Calculated properties

Q: What does transition-state theory on HSE06-D3(BJ)//r2SCAN+rVV10 give for the reaction MoOF5* + H2 → MoHOF4* + HF on amorphous TiO2 with 4.1 OH per nm², carrying the product of O-H* + MoF6 → O-MoF5* + HF (with that O pulled off the surface in the product's settled form) (1.46 nm² cell, gas at 10 Pa) (remark: not checked against measurements; one patch of a glass that a learned potential made; the adsorbed and transition states count from slightly different forms of the surface; the precursor's own reaction is doubtful; the reference surface relaxed to a lower form; the surface rearranged as it relaxed)?
A: The lg(r_net / s⁻¹) per site, competing pathways excluded, T = 150 °C is -16.2, the lg(r_net / s⁻¹) per site, competing pathways excluded, T = 250 °C is -12.6, the lg(r_net / s⁻¹) per site, competing pathways excluded, T = 350 °C is -10.1 and the lg(r_net / s⁻¹) per site, competing pathways excluded, T = 450 °C is -8.3.

Q: What does transition-state theory on HSE06-D3(BJ)//r2SCAN+rVV10 give for the reaction [C6H5S]* + MoO2Cl2 → Cl* + [C6H5S]MoO2Cl at a full inhibitor layer of benzenethiol (bound by PhSH + NH2* → C6H5S* + NH3; 3.4 per nm²) on amorphous Si₃N₄ surface with 4.3 NH₂ nm⁻² and 4.3 NH nm⁻² (surface cell area 1.16 nm², p = 10 Pa) (remark: not checked against measurements; its edge-sharing tetrahedra may be unusually reactive; one patch of a glass that a learned potential made; the slab has a lower form; with estimated vibrations)?
A: The lg(r_net / s⁻¹) per site, competing pathways excluded, T = 250 °C is -10.8, the lg(r_net / s⁻¹) per site, competing pathways excluded, T = 400 °C is -8.7 and the lg(r_net / s⁻¹) per site, competing pathways excluded, T = 550 °C is -7.3.